Relaxed structures from a DFT study of interstitial H near the interface of amorphous HfO2 on monolayer WS2

They can include metastable forms and reference structures, such as a clean host or a free molecule. Learned potentials proposed many of the starting structures, and made any amorphous part.

A periodic cell (H17Hf92O192S64W32, charge -1), relaxed in HSE06+D3(BJ):
397
Lattice="12.6809 10.9819 0 -12.6808 10.9819 0 0 0 19.6542" pbc="T T T"
S 1.352 1.386 1.529
S -3.399 4.118 1.523
S -0.227 4.121 1.523
S 2.93 4.127 1.55
S -5.004 6.877 1.51
S -1.816 6.864 1.497
S 1.358 6.872 1.517
S 4.5 6.89 1.55
S 7.677 6.874 1.508
S -9.736 9.635 1.524
S -6.586 9.629 1.538
S -3.404 9.638 1.523
S -0.218 9.632 1.494
S 2.945 9.635 1.525
S 6.092 9.631 1.542
S 9.276 9.64 1.525
S -8.174 12.374 1.532
S -5.002 12.37 1.505
S -1.807 12.378 1.533
S 1.355 12.37 1.532
S 4.507 12.373 1.537
S 7.674 12.369 1.516
S 10.867 12.374 1.537
S -6.588 15.109 1.522
S -3.398 15.098 1.518
S -0.223 15.104 1.525
S 6.091 15.111 1.526
S -1.814 17.844 1.496
S 1.359 17.855 1.519
S -0.218 20.612 1.495
S 2.93 15.109 1.554
S 4.5 17.874 1.552
W -1.803 8.702 3.037
W -3.412 16.939 3.048
W -1.803 19.681 3.036
W -0.231 0.46 3.073
W -1.816 3.223 3.083
W 1.346 3.21 3.093
W -6.58 5.965 3.073
W -3.413 5.962 3.051
W -0.231 5.959 3.062
W 2.93 5.961 3.09
W 6.101 5.961 3.07
W -8.163 8.717 3.091
W -4.999 8.704 3.063
W 1.353 8.705 3.058
W 4.516 8.713 3.092
W 7.68 8.701 3.062
W -0.229 11.444 3.073
W -9.753 11.456 3.087
W -6.579 11.458 3.075
W -3.412 11.464 3.057
W 2.928 11.456 3.091
W 6.097 11.457 3.084
W 9.263 11.462 3.067
W -8.161 14.199 3.089
W -4.993 14.198 3.063
W -1.816 14.208 3.083
W 1.347 14.193 3.098
W 4.518 14.198 3.092
W 7.684 14.201 3.064
W -0.23 16.942 3.062
W 2.932 16.944 3.091
W 1.355 19.688 3.06
S 1.331 1.372 4.629
S -3.413 4.142 4.618
S -0.236 4.147 4.63
S 2.938 4.131 4.645
S -4.988 6.88 4.613
S -1.832 6.877 4.586
S 1.345 6.882 4.624
S 4.526 6.874 4.634
S 7.694 6.874 4.609
S -9.757 9.621 4.632
S -6.567 9.628 4.635
S -3.395 9.608 4.576
S -0.228 9.601 4.593
S 2.922 9.617 4.633
S 6.112 9.621 4.638
S 9.285 9.597 4.572
S -8.161 12.368 4.638
S -4.99 12.369 4.611
S -1.832 12.363 4.621
S 1.332 12.354 4.636
S 4.516 12.368 4.643
S 7.682 12.377 4.625
S 10.845 12.359 4.622
S -6.566 15.117 4.624
S -3.414 15.123 4.62
S -0.238 15.131 4.632
S 2.94 15.116 4.648
S 6.112 15.121 4.625
S -1.832 17.855 4.588
S 1.346 17.864 4.625
S 4.526 17.862 4.635
S -0.229 20.582 4.596
H 9.034 10.081 6.698
H -3.592 10.245 6.682
H -1.411 7.444 6.926
H -1.341 18.341 6.975
H -5.265 13.515 7.081
H -3.682 3.388 7.18
O -0.749 10.603 7.248
O -10.283 12.962 7.246
O 2.552 12.992 7.228
O 11.872 10.636 7.289
O -0.446 13.517 7.274
O -0.673 2.566 7.36
H 6.22 5.464 7.377
O -0.557 7.504 7.36
O 9.128 10.761 7.368
O -3.465 10.875 7.394
O -0.478 18.474 7.375
O 6.664 6.309 7.531
H 6.352 16.4 7.48
O 1.495 4.761 7.6
O -5.951 6.303 7.599
O 3.549 6.683 7.617
Hf -1.833 12.215 7.626
Hf 10.698 12.151 7.574
H -4.081 13.693 7.626
O 1.671 15.748 7.636
O 3.663 17.617 7.631
O -7.573 14.965 7.749
O 4.301 9.784 7.845
O 5.374 14.856 7.788
O -8.408 9.765 7.852
O 8.915 13.762 7.928
O -10.81 9.724 7.969
O 1.898 9.765 8.005
O -3.172 13.816 8.037
Hf 3.442 4.831 8.307
Hf -9.691 11.442 8.335
Hf 3.104 11.481 8.34
O -7.664 12.048 8.294
O 5.181 12.053 8.279
Hf 1.138 13.843 8.341
Hf 3.659 15.733 8.286
Hf 0.993 2.841 8.363
O -1.739 4.992 8.359
Hf -0.057 9.267 8.427
O -1.567 16.036 8.381
Hf -0.061 20.247 8.439
O -5.134 9.008 8.486
O 7.55 8.965 8.492
Hf 0.027 5.82 8.586
Hf -6.432 13.618 8.592
Hf 0.187 16.806 8.609
Hf -9.42 8.196 8.679
Hf 3.218 8.245 8.68
Hf 6.593 13.552 8.683
Hf -6.734 10.22 8.872
Hf 5.969 10.195 8.875
O 1.262 7.499 9.098
O 1.312 18.499 9.127
Hf 7.19 7.029 9.232
O 0.992 1.101 9.33
Hf -5.488 7.098 9.291
O 7.495 11.632 9.281
O -5.246 11.654 9.277
O 1.092 12.11 9.318
O -2.007 8.807 9.415
Hf 9.085 10.029 9.431
Hf -3.579 10.089 9.409
O -3.598 17.379 9.408
O -1.995 19.789 9.408
O -3.613 6.406 9.485
O -2.101 11.617 9.514
O 10.448 11.673 9.469
O -5.193 15.259 9.493
Hf -3.045 15.341 9.514
O 2.904 3.24 9.6
O -7.396 8.08 9.613
O 5.284 8.071 9.594
O 3.053 14.193 9.579
O 7.471 15.325 9.599
Hf -3.102 4.386 9.659
O 0.512 4.264 9.895
O 0.682 15.227 9.96
O 3.639 5.582 10.197
O 3.67 16.572 10.16
O -9.571 11.135 10.346
O 3.174 11.134 10.346
O 0.431 9.704 10.384
O 0.422 20.671 10.389
O -0.516 6.54 10.477
O -0.478 17.514 10.478
O -1.594 3.174 10.622
O -6.779 13.518 10.601
O 5.942 13.499 10.55
O -1.541 14.158 10.569
O 3.055 8.278 10.804
O 5.788 10.545 10.809
O -6.947 10.568 10.796
O 3.063 19.261 10.824
O -4.254 8.545 10.86
O 8.443 8.51 10.864
Hf -2.481 18.283 10.936
O 6.492 6.169 11.029
Hf -2.488 7.345 10.956
O -6.193 6.214 11.093
O -4.125 13.626 11.104
O 8.543 13.601 11.06
Hf 0.859 7.937 11.2
Hf -11.534 11.492 11.226
Hf 1.166 11.497 11.208
Hf 0.874 18.91 11.227
Hf 4.632 6.948 11.319
O -3.801 10.93 11.32
O 8.862 10.898 11.339
Hf -2.377 12.554 11.339
O -2.435 5.33 11.411
Hf -5.595 12.051 11.4
Hf 10.289 12.527 11.353
Hf 2.878 14.996 11.428
O -2.427 16.294 11.372
Hf 4.611 17.92 11.357
Hf 2.957 3.984 11.481
Hf 7.091 12.034 11.457
Hf -5.798 15.107 11.522
Hf 6.814 15.13 11.578
Hf -0.497 15.643 11.634
Hf -0.498 4.663 11.659
Hf -8.671 10.164 11.876
Hf 4.034 10.161 11.881
O 1.504 5.387 11.994
O 1.497 16.455 12
O 1.787 2.294 12.12
O -1.056 8.257 12.145
O 1.79 13.288 12.1
O -1.07 19.219 12.14
O -0.656 0.755 12.238
O -0.627 11.757 12.234
O 4.896 4.29 12.293
O 4.849 15.291 12.267
O -7.452 8.591 12.508
O 5.249 8.573 12.502
O -10.636 10.229 12.524
O 2.071 10.235 12.51
Hf -4.413 9.307 12.771
Hf 8.258 9.283 12.777
O -3.41 7.399 13.005
O -3.415 18.365 13.008
O -4.514 4.681 13.057
O 1.509 7.872 13.052
O -8.178 11.574 13.098
O 4.549 11.587 13.07
O -5.831 13.403 13.076
O 6.838 13.418 13.066
O -4.498 15.662 13.062
O 1.502 18.867 13.085
O 3.761 6.55 13.166
O -5.566 10.866 13.158
O 7.141 10.871 13.211
O 3.764 17.542 13.216
O -2.851 12.673 13.332
O 9.797 12.669 13.331
O -0.376 3.577 13.395
O -0.368 14.581 13.38
O -2.724 9.829 13.545
O 9.943 9.823 13.551
O 2.803 4.011 13.702
O -0.486 6.151 13.675
O 2.772 15.017 13.679
O -0.488 17.151 13.716
Hf 1.8 6.066 14.005
Hf 1.774 17.055 14.027
Hf -1.625 7.945 14.072
Hf -1.637 18.927 14.068
Hf 1.328 2.594 14.164
O -6.658 5.977 14.228
O 6.032 5.966 14.221
Hf -1.488 11.341 14.156
Hf 11.172 11.338 14.171
Hf 1.325 13.584 14.151
Hf -4.141 13.995 14.285
Hf 8.536 14.009 14.301
Hf 4.661 4.468 14.447
Hf -4.619 6.294 14.419
Hf 5.035 7.746 14.355
Hf -7.631 7.786 14.365
O -5.476 8.323 14.416
O 7.196 8.317 14.422
Hf 1.614 9.443 14.4
Hf -6.776 11.876 14.437
Hf -4.616 17.26 14.421
Hf 1.601 20.429 14.425
Hf 5.899 11.883 14.464
Hf 4.623 15.483 14.452
O -0.419 9.578 14.558
O -0.436 20.566 14.564
O -10.979 11.518 14.703
O 1.709 11.52 14.683
O 3.572 9.1 14.85
O -9.127 9.09 14.878
O 4.795 13.51 15.139
Hf -1.105 4.784 15.19
O -2.671 6.187 15.153
O -7.877 13.489 15.152
Hf -1.114 15.769 15.211
O -2.671 17.18 15.169
O 0.954 4.553 15.336
O 0.938 15.531 15.347
O -0.237 1.762 15.371
O 1.377 7.527 15.395
O -0.23 12.747 15.362
O 1.35 18.514 15.425
O -2.491 3.284 15.472
O -4.853 4.546 15.534
O 3.454 5.817 15.49
O -2.489 14.262 15.477
O -4.85 15.513 15.536
O 3.405 16.769 15.525
O -5.142 12.767 15.552
O 7.529 12.784 15.556
O -6.953 10.279 15.658
O 5.718 10.307 15.692
O -2.479 11.517 15.834
O 10.186 11.527 15.846
O -2.712 8.71 15.904
O 9.949 8.719 15.917
O 2.274 2.587 16.128
O 2.276 13.576 16.118
O -7.437 7.804 16.401
O 5.253 7.81 16.383
O -0.678 6.527 16.452
O 7.855 6.94 16.51
O -4.823 6.951 16.505
O -0.689 17.488 16.51
Hf -5.609 8.912 16.609
Hf 7.082 8.903 16.604
O -7.378 15.489 16.62
O 5.296 15.501 16.619
O -11.033 9.671 16.684
O 1.665 9.668 16.657
Hf -11.389 11.705 16.745
Hf 1.302 11.704 16.727
Hf -8.789 9.499 16.881
Hf 3.907 9.507 16.863
Hf -1.45 2.091 17.058
Hf -2.484 7.117 17.135
Hf -1.444 13.063 17.051
Hf -8.43 13.437 17.109
Hf 4.246 13.45 17.104
Hf -2.5 18.104 17.147
O -0.837 4.076 17.173
O -4.588 10.517 17.194
O 8.084 10.526 17.2
O -0.839 15.043 17.187
Hf 1.24 3.98 17.307
Hf -5.47 5.081 17.349
Hf 0.851 7.719 17.263
O -9.33 11.513 17.32
O 3.357 11.517 17.307
Hf 1.238 14.959 17.312
Hf 0.834 18.695 17.292
Hf -2.4 10.182 17.373
Hf 10.267 10.186 17.386
O -0.592 11.108 17.428
O 12.074 11.119 17.441
Hf -5.467 16.051 17.35
Hf 3.818 5.978 17.46
Hf -4.917 12.539 17.515
Hf 7.756 12.546 17.522
Hf 3.808 16.958 17.479
O 3.076 7.907 17.817
O 3.067 18.888 17.839
O 1.652 5.914 17.87
O -6.864 12.543 17.928
O 5.811 12.566 17.932
O 1.647 16.89 17.896
O 0.564 2.216 18.035
O -1.037 8.455 17.954
O 0.576 13.187 18.027
O -1.06 19.452 17.966
O 3.264 3.991 18.061
O 3.261 14.968 18.073
O -3.5 5.664 18.248
O 5.657 9.446 18.164
O -7.032 9.486 18.157
O -2.923 12.256 18.208
O 9.749 12.271 18.217
O -4.85 14.416 18.163
O 7.831 14.428 18.159
O -3.664 8.517 18.295
O 8.983 8.518 18.297
O -3.504 16.642 18.257
O 5.676 6.082 18.539
H 5.845 10.316 18.534
H -6.858 10.377 18.488
O -7.003 6.074 18.55
H -3.133 4.876 18.653
H -3.13 15.858 18.665
H -6.842 6.838 19.107
H 5.836 6.869 19.064
H -3.755 8.387 19.239
H 8.866 8.381 19.237
